Relaxed structures from a DFT study of Ni on Ga's site at the perfect basal screw dislocation in GaN (P63mc)

They can include metastable forms and reference structures, such as a clean host or a free molecule. Learned potentials proposed many of the starting structures, and made any amorphous part.

The host after the guest has left (288 Ga and 288 N atoms), relaxed in r2SCAN:
576
Lattice="16.6421 -15.5336 1.5917 16.5744 15.5336 -1.592 0 0 12.7345" pbc="T T T"
N 23.27 7.446 -0.717
Ga 10.368 8.065 -0.604
N 12.211 7.44 -0.464
Ga 21.432 8.092 -0.539
N 21.433 10.045 -0.506
Ga 12.21 10.658 -0.467
N 21.436 4.868 -0.442
Ga 12.224 5.491 -0.413
N 17.74 7.454 -0.421
Ga 15.898 8.087 -0.401
N 15.896 10.038 -0.395
Ga 17.734 10.678 -0.399
N 15.912 4.862 -0.321
Ga 17.748 5.502 -0.345
N 17.727 12.629 -0.319
Ga 15.887 13.263 -0.287
N 12.21 2.26 -0.186
N 17.741 2.271 -0.167
Ga 15.905 2.912 -0.16
N 15.94 -0.318 0.13
Ga 17.772 0.325 0.099
N 21.455 -0.339 0.206
Ga 12.245 0.317 0.177
N 3.855 2.269 0.214
Ga 29.746 2.913 0.199
N 17.765 -2.907 0.337
Ga 15.931 -2.268 0.302
Ga 23.248 0.34 0.271
N 26.007 2.233 0.349
N 12.247 -2.914 0.386
Ga 21.466 -2.295 0.448
N 10.433 -0.321 0.373
Ga 10.414 -2.263 0.526
N 10.404 -5.492 0.642
Ga 7.611 2.897 0.571
N 7.615 4.843 0.626
Ga 26.051 5.503 0.607
Ga 23.307 -4.887 0.706
N 23.29 -2.936 0.722
Ga 6.697 -4.841 0.924
N 24.22 4.854 0.928
Ga 24.201 8.097 0.854
N 27.017 -5.52 0.978
N 6.685 -2.888 0.959
Ga 24.222 2.903 0.952
Ga 9.446 5.479 0.977
N 9.432 7.43 0.973
Ga 27.022 -2.289 1.102
N 20.5 7.461 1.066
Ga 13.134 8.081 1.135
N 13.135 10.03 1.131
Ga 20.499 10.682 1.103
N 28.855 -2.928 1.227
Ga 4.848 -2.269 1.173
N 9.395 2.245 1.248
N 13.151 4.856 1.202
Ga 20.502 5.511 1.15
N 14.976 7.45 1.192
Ga 18.66 8.094 1.164
N 18.659 10.045 1.184
Ga 14.97 10.673 1.2
N 27.044 -0.34 1.259
Ga 6.64 0.348 1.321
N 20.477 2.271 1.334
N 18.667 4.871 1.255
Ga 14.986 5.5 1.258
N 14.966 12.623 1.291
Ga 18.648 13.267 1.281
N 4.832 -0.32 1.395
Ga 28.848 0.315 1.433
N 14.977 2.27 1.448
Ga 13.142 2.909 1.396
Ga 18.653 2.92 1.406
N 32.527 -0.321 1.47
Ga 1.14 0.326 1.488
N 15.001 -13.265 1.73
N 18.69 -0.319 1.724
Ga 15.006 0.322 1.703
Ga 20.511 0.337 1.734
Ga 18.675 -12.617 1.756
N 13.181 -0.321 1.782
N 28.812 2.264 1.778
Ga 4.791 2.92 1.846
N 18.694 -10.667 1.917
Ga 15.014 -10.03 1.921
N 15.009 -2.908 1.908
Ga 18.694 -2.27 1.918
Ga 26.985 2.911 1.934
N 13.178 -10.672 1.979
Ga 20.532 -10.029 2.01
N 15.007 -8.08 1.994
Ga 18.694 -7.444 2.017
N 18.697 -5.493 2.009
Ga 15.01 -4.857 1.994
N 20.529 -2.907 2.042
Ga 13.173 -2.269 1.951
Ga 9.447 0.32 1.958
N 6.587 2.237 2.031
N 20.531 -8.082 2.114
Ga 13.169 -7.442 2.054
N 13.171 -5.494 2.069
Ga 20.539 -4.861 2.095
N 24.306 -0.325 2.072
N 9.464 -8.079 2.218
Ga 9.472 -4.847 2.244
N 9.462 -2.898 2.158
N 26.995 4.86 2.155
Ga 6.662 5.481 2.206
Ga 24.237 -7.462 2.331
N 24.243 -5.508 2.319
Ga 24.25 -2.266 2.301
N 7.633 -5.484 2.491
Ga 7.638 -2.252 2.539
Ga 23.27 5.508 2.525
N 23.267 7.461 2.463
Ga 26.08 -4.87 2.552
N 10.392 4.844 2.608
Ga 10.364 8.077 2.578
Ga 21.429 8.102 2.642
N 26.072 -2.919 2.652
N 23.195 2.248 2.665
N 21.43 4.887 2.743
N 12.207 7.446 2.72
N 21.433 10.053 2.678
Ga 12.202 10.667 2.716
N 3.913 -2.9 2.764
Ga 29.769 -2.275 2.845
N 7.688 -0.311 2.757
Ga 26.051 0.32 2.845
Ga 10.382 2.903 2.839
Ga 12.223 5.496 2.772
Ga 17.739 5.51 2.84
N 17.735 7.46 2.763
Ga 15.894 8.091 2.784
N 15.893 10.042 2.791
Ga 17.731 10.682 2.785
Ga 21.401 2.935 2.886
N 15.906 4.865 2.864
N 17.722 12.632 2.866
Ga 15.881 13.266 2.9
N 29.773 -0.324 3.015
Ga 3.892 0.337 3.036
N 12.211 2.262 2.999
N 17.726 2.274 3.022
Ga 15.895 2.915 3.026
N 2.066 -0.317 3.057
Ga 31.598 0.321 3.079
N 17.754 -13.263 3.327
Ga 15.925 -12.62 3.334
N 15.929 -0.318 3.314
Ga 17.755 0.327 3.286
N 21.443 -0.314 3.385
Ga 12.246 0.318 3.361
N 3.854 2.27 3.397
Ga 29.746 2.917 3.375
N 15.937 -10.67 3.498
Ga 17.773 -10.028 3.514
N 17.77 -2.905 3.518
Ga 15.933 -2.268 3.484
Ga 23.237 0.373 3.461
N 26.003 2.263 3.518
N 21.462 -10.664 3.601
Ga 12.253 -10.027 3.592
N 17.77 -8.078 3.601
Ga 15.932 -7.442 3.585
N 15.934 -5.492 3.588
Ga 17.774 -4.856 3.591
N 12.248 -2.911 3.569
Ga 21.466 -2.269 3.631
N 10.434 -0.32 3.556
N 12.24 -8.076 3.652
Ga 21.466 -7.446 3.719
N 21.473 -5.492 3.703
Ga 12.246 -4.857 3.665
Ga 10.414 -2.262 3.708
Ga 10.402 -7.434 3.792
N 10.405 -5.485 3.823
Ga 7.61 2.897 3.752
N 7.614 4.844 3.805
Ga 26.057 5.523 3.778
N 23.3 -8.1 3.897
Ga 23.311 -4.844 3.885
N 23.302 -2.882 3.888
Ga 24.204 8.114 4.03
Ga 6.697 -4.837 4.105
N 6.685 -2.884 4.141
Ga 24.215 2.95 4.107
N 24.225 4.893 4.098
N 27.008 -5.505 4.157
Ga 9.444 5.482 4.158
N 9.429 7.433 4.152
N 20.496 7.477 4.249
Ga 27.006 -2.266 4.285
Ga 20.492 5.531 4.331
Ga 13.132 8.087 4.319
Ga 18.655 8.101 4.348
N 13.128 10.037 4.314
Ga 20.497 10.687 4.286
N 28.84 -2.917 4.409
Ga 4.848 -2.268 4.355
N 27.012 -0.315 4.442
N 9.395 2.245 4.431
N 13.151 4.857 4.386
N 18.662 4.877 4.438
Ga 14.985 5.502 4.445
N 14.974 7.453 4.376
N 18.657 10.05 4.367
Ga 14.965 10.677 4.385
Ga 6.641 0.349 4.504
N 20.462 2.283 4.523
N 14.953 12.629 4.476
Ga 18.648 13.268 4.464
N 4.833 -0.319 4.578
Ga 28.827 0.324 4.614
N 14.977 2.271 4.638
Ga 13.142 2.91 4.582
Ga 18.641 2.926 4.591
N 32.514 -0.318 4.66
Ga 1.132 0.326 4.675
N 15.001 -13.264 4.91
Ga 18.674 -12.616 4.942
N 18.676 -0.319 4.903
Ga 15.008 0.322 4.891
Ga 20.49 0.345 4.918
N 13.182 -0.32 4.968
N 28.815 2.272 4.953
Ga 4.79 2.919 5.029
N 18.694 -10.666 5.1
Ga 15.016 -10.029 5.102
N 15.011 -2.906 5.092
Ga 13.174 -2.267 5.134
Ga 18.697 -2.269 5.101
Ga 9.447 0.319 5.141
Ga 27.001 2.941 5.093
N 13.182 -10.668 5.159
Ga 20.532 -10.027 5.19
N 15.009 -8.079 5.176
Ga 13.172 -7.438 5.235
Ga 18.695 -7.442 5.2
N 18.699 -5.491 5.192
Ga 15.011 -4.856 5.177
N 20.535 -2.902 5.223
N 6.587 2.238 5.214
N 20.532 -8.079 5.292
N 13.173 -5.491 5.251
Ga 20.541 -4.855 5.277
N 9.463 -2.893 5.34
N 24.265 -0.276 5.321
N 27.004 4.886 5.326
N 9.467 -8.062 5.397
Ga 9.474 -4.839 5.426
Ga 6.662 5.477 5.387
Ga 24.234 -7.454 5.51
N 24.239 -5.499 5.494
Ga 24.233 -2.225 5.507
N 23.264 7.496 5.639
N 7.635 -5.47 5.673
Ga 26.072 -4.856 5.734
Ga 7.638 -2.251 5.723
Ga 23.266 5.556 5.686
N 26.058 -2.902 5.834
N 23.199 2.368 5.787
N 10.391 4.844 5.789
Ga 10.364 8.072 5.756
Ga 21.423 8.113 5.827
N 3.913 -2.896 5.946
N 7.688 -0.31 5.941
N 21.427 4.922 5.921
N 12.207 7.444 5.902
N 17.738 7.46 5.95
N 21.429 10.061 5.862
Ga 12.194 10.674 5.899
Ga 29.752 -2.269 6.03
Ga 26.013 0.363 6.025
Ga 10.381 2.902 6.021
Ga 21.395 2.981 6.048
N 15.91 4.864 6.049
Ga 12.223 5.495 5.955
Ga 17.745 5.509 6.03
Ga 15.896 8.092 5.968
N 15.893 10.043 5.972
Ga 17.731 10.683 5.969
N 17.722 12.633 6.048
Ga 15.881 13.266 6.08
N 2.066 -0.316 6.238
N 29.733 -0.317 6.209
Ga 3.893 0.337 6.219
N 12.21 2.261 6.183
N 17.735 2.273 6.215
Ga 15.901 2.914 6.215
Ga 31.575 0.321 6.269
N 17.748 -13.262 6.51
Ga 15.918 -12.621 6.52
N 15.937 -0.317 6.502
N 21.428 -0.311 6.541
Ga 12.246 0.318 6.545
Ga 17.768 0.325 6.479
Ga 23.152 0.559 6.619
N 3.854 2.271 6.58
Ga 29.731 2.913 6.564
N 15.933 -10.671 6.683
Ga 17.77 -10.03 6.697
N 17.77 -2.906 6.699
Ga 15.934 -2.267 6.668
N 10.434 -0.32 6.741
N 26.032 2.309 6.668
N 21.461 -10.666 6.782
Ga 12.262 -10.018 6.771
N 12.245 -8.069 6.834
N 17.768 -8.081 6.782
Ga 15.93 -7.443 6.769
N 15.932 -5.493 6.771
Ga 12.249 -4.853 6.849
Ga 17.772 -4.857 6.773
N 12.249 -2.909 6.753
Ga 21.482 -2.264 6.814
Ga 21.466 -7.454 6.899
N 21.474 -5.503 6.881
Ga 10.415 -2.262 6.893
Ga 7.609 2.896 6.935
Ga 10.409 -7.42 6.97
N 10.408 -5.474 7.004
N 7.613 4.843 6.989
Ga 26.086 5.56 6.953
N 23.3 -8.106 7.074
Ga 23.312 -4.854 7.071
N 23.31 -2.896 7.085
Ga 24.292 3.088 7.17
N 24.247 4.995 7.249
Ga 24.205 8.106 7.221
N 27.006 -5.512 7.331
Ga 6.697 -4.837 7.291
N 6.686 -2.884 7.325
Ga 9.445 5.476 7.342
N 9.433 7.426 7.336
N 20.502 7.474 7.439
Ga 4.848 -2.268 7.539
Ga 26.971 -2.269 7.478
Ga 20.507 5.528 7.526
Ga 13.133 8.084 7.5
Ga 18.659 8.099 7.534
N 13.13 10.035 7.491
Ga 20.498 10.687 7.473
N 28.82 -2.905 7.595
N 9.394 2.245 7.614
N 13.152 4.855 7.568
N 18.678 4.868 7.624
Ga 14.986 5.501 7.628
N 14.975 7.452 7.559
N 18.659 10.049 7.551
Ga 14.967 10.675 7.567
Ga 18.648 13.268 7.647
N 26.908 -0.303 7.655
Ga 6.641 0.348 7.687
N 20.5 2.256 7.7
N 14.959 12.625 7.656
N 4.832 -0.319 7.761
N 32.517 -0.318 7.834
Ga 28.781 0.318 7.814
N 14.977 2.269 7.821
Ga 13.143 2.908 7.765
Ga 18.669 2.912 7.78
Ga 1.133 0.326 7.855
N 14.988 -13.264 8.096
Ga 18.672 -12.618 8.124
N 18.705 -0.324 8.098
Ga 15.009 0.321 8.076
Ga 20.544 0.304 8.124
N 28.791 2.266 8.147
N 13.183 -0.321 8.152
Ga 4.79 2.918 8.213
N 13.173 -10.671 8.346
N 18.691 -10.669 8.284
Ga 15.011 -10.031 8.288
N 15.012 -2.908 8.275
Ga 13.175 -2.268 8.319
Ga 18.698 -2.277 8.284
Ga 9.446 0.318 8.325
Ga 26.975 2.935 8.296
Ga 20.53 -10.034 8.372
N 15.007 -8.081 8.36
Ga 18.69 -7.45 8.383
Ga 13.17 -7.439 8.422
N 13.172 -5.491 8.437
N 18.69 -5.502 8.374
Ga 15.011 -4.857 8.361
N 20.526 -2.933 8.388
N 6.587 2.238 8.398
N 20.528 -8.089 8.471
Ga 20.534 -4.883 8.451
N 9.463 -2.896 8.526
N 23.789 1.048 8.493
N 26.987 4.876 8.517
N 9.481 -8.037 8.578
Ga 9.474 -4.845 8.614
Ga 6.662 5.473 8.573
Ga 24.234 -7.476 8.689
N 24.238 -5.527 8.677
Ga 24.25 -2.297 8.757
N 23.363 2.445 8.818
N 23.271 7.467 8.835
N 7.634 -5.475 8.86
Ga 26.078 -4.897 8.922
Ga 7.638 -2.252 8.908
Ga 23.29 5.516 8.892
Ga 10.369 8.058 8.944
N 26.078 -2.963 9.032
N 10.393 4.841 8.973
Ga 21.433 8.104 9.015
N 21.433 10.054 9.046
N 3.913 -2.896 9.131
N 7.688 -0.311 9.125
N 21.457 4.868 9.103
Ga 12.225 5.49 9.138
N 12.212 7.438 9.085
N 17.739 7.454 9.132
Ga 12.204 10.663 9.082
Ga 29.759 -2.272 9.209
Ga 10.382 2.899 9.204
Ga 21.451 2.913 9.219
N 15.913 4.862 9.231
Ga 17.749 5.503 9.21
Ga 15.898 8.088 9.151
N 15.895 10.039 9.154
Ga 17.733 10.68 9.153
N 17.725 12.631 9.231
Ga 25.998 0.406 9.274
Ga 15.884 13.264 9.262
N 2.067 -0.317 9.419
N 29.754 -0.321 9.371
Ga 3.893 0.336 9.402
Ga 31.586 0.32 9.441
N 12.21 2.26 9.366
N 17.74 2.267 9.391
Ga 15.906 2.911 9.395
N 17.747 -13.263 9.694
Ga 15.915 -12.622 9.702
N 15.94 -0.32 9.684
Ga 12.246 0.316 9.729
Ga 17.773 0.32 9.66
Ga 29.732 2.912 9.748
N 21.486 -0.414 9.766
Ga 23.446 -0.275 9.811
N 3.854 2.27 9.764
N 15.931 -10.672 9.867
Ga 17.768 -10.033 9.882
N 12.248 -2.911 9.937
N 17.771 -2.91 9.885
Ga 15.935 -2.27 9.852
N 10.433 -0.321 9.925
N 26.036 2.292 9.928
N 21.459 -10.667 9.968
Ga 12.253 -10.024 9.962
N 12.242 -8.075 10.021
N 17.767 -8.085 9.968
Ga 15.93 -7.445 9.953
N 15.932 -5.495 9.956
Ga 12.247 -4.857 10.035
Ga 17.772 -4.862 9.959
Ga 21.434 -2.366 10.009
Ga 21.454 -7.474 10.084
N 21.447 -5.531 10.069
Ga 10.414 -2.264 10.077
Ga 7.61 2.895 10.12
Ga 10.405 -7.429 10.169
N 10.406 -5.482 10.196
N 7.614 4.842 10.175
Ga 26.051 5.496 10.157
N 23.299 -8.11 10.263
Ga 23.297 -4.939 10.267
N 23.261 -3.025 10.316
Ga 24.204 8.098 10.41
N 27.017 -5.53 10.522
Ga 6.699 -4.839 10.476
N 6.686 -2.886 10.51
Ga 24.236 2.891 10.495
N 24.215 4.85 10.475
Ga 9.448 5.471 10.528
N 9.438 7.419 10.524
Ga 27.006 -2.276 10.646
N 20.505 7.456 10.616
Ga 4.848 -2.269 10.724
Ga 20.515 5.505 10.7
N 14.977 7.449 10.742
Ga 13.135 8.079 10.684
Ga 18.663 8.092 10.715
N 13.135 10.028 10.677
N 18.661 10.043 10.734
Ga 20.5 10.683 10.656
N 28.845 -2.921 10.778
N 27.027 -0.323 10.806
N 9.395 2.244 10.799
N 13.153 4.854 10.752
N 18.68 4.863 10.804
Ga 14.987 5.498 10.81
Ga 14.971 10.672 10.75
N 14.968 12.621 10.84
Ga 18.65 13.267 10.831
N 4.832 -0.32 10.945
Ga 6.641 0.348 10.871
N 20.512 2.25 10.864
Ga 13.143 2.907 10.947
N 32.522 -0.319 11.014
Ga 1.136 0.325 11.037
Ga 28.839 0.318 10.988
N 14.978 2.268 11.001
Ga 18.677 2.908 10.951
N 14.989 -13.265 11.278
Ga 18.672 -12.619 11.307
N 13.183 -0.322 11.335
N 18.712 -0.321 11.275
Ga 15.009 0.32 11.256
Ga 20.558 0.309 11.271
N 28.814 2.265 11.336
Ga 4.791 2.918 11.397
N 13.173 -10.673 11.531
N 18.691 -10.67 11.468
Ga 15.01 -10.032 11.472
N 15.007 -8.082 11.545
Ga 15.011 -4.858 11.546
N 15.011 -2.909 11.459
Ga 13.174 -2.27 11.503
Ga 18.69 -2.273 11.473
Ga 9.446 0.318 11.508
Ga 26.993 2.917 11.515
Ga 20.529 -10.036 11.561
Ga 18.689 -7.452 11.569
Ga 13.169 -7.442 11.607
N 13.172 -5.495 11.621
N 18.687 -5.504 11.562
N 20.508 -2.939 11.61
N 6.587 2.237 11.582
N 20.526 -8.092 11.665
Ga 20.53 -4.887 11.65
N 9.462 -2.898 11.71
N 24.328 -0.429 11.679
N 26.993 4.863 11.716
N 9.465 -8.083 11.768
Ga 9.472 -4.846 11.799
Ga 6.662 5.473 11.76
Ga 24.241 -7.485 11.884
N 24.252 -5.54 11.878
Ga 24.257 -2.363 11.888
N 7.634 -5.483 12.045
Ga 26.091 -4.897 12.104
Ga 7.638 -2.252 12.092
Ga 23.275 5.491 12.082
N 26.092 -2.952 12.207
N 23.219 2.221 12.207
N 10.393 4.841 12.16
N 3.914 -2.9 12.315
N 7.687 -0.312 12.309
Ga 29.771 -2.277 12.393
Ga 26.062 0.285 12.419
Ga 10.382 2.9 12.389
Ga 21.422 2.913 12.428
N 2.068 -0.318 12.603
N 29.778 -0.327 12.56
Ga 3.894 0.336 12.586
Ga 31.602 0.32 12.628
N 17.749 -13.263 12.877
Ga 15.919 -12.622 12.884
N 15.932 -10.672 13.05
Ga 12.252 -10.028 13.147
Ga 17.769 -10.032 13.066
Ga 15.93 -7.444 13.137
N 15.931 -5.495 13.14
Ga 17.77 -4.858 13.143
N 21.461 -10.668 13.154
N 12.24 -8.078 13.204
N 17.767 -8.083 13.155
Ga 12.245 -4.86 13.217
Ga 21.463 -7.462 13.271
Ga 10.399 -7.443 13.347
N 21.466 -5.512 13.257
N 23.3 -8.11 13.453
